r²SCAN+rVV10 predicts that Pb2Bi2Cu2O4TeSe in Pmma has a magnetic moment per atom of 0.00 μB per atom.